Computed values

With ensemble Monte Carlo (on r2SCAN's valleys corrected by HSE06, with an input set by hand), we obtain for γ-InSe in R3m (bands: hse06, direction: fastest, kelvin: 300, field: 20, length: 50, height: 1.4) (remark: with an input chosen by hand) an average electron velocity over the first 50 nm at 20 kV/cm of 1.47 10⁷ cm/s and a Monte Carlo electron mobility along the field of 1400 cm2/V·s.
With ensemble Monte Carlo (on r2SCAN's valleys corrected by HSE06), we obtain for ordered In0.5Ga0.5P in Pna2_1 an average electron velocity over the first 50 nm at 20 kV/cm of 1.75 10⁷ cm/s and a drift velocity of electrons in an electric field of 20 kV/cm of 1.20 10⁷ cm/s.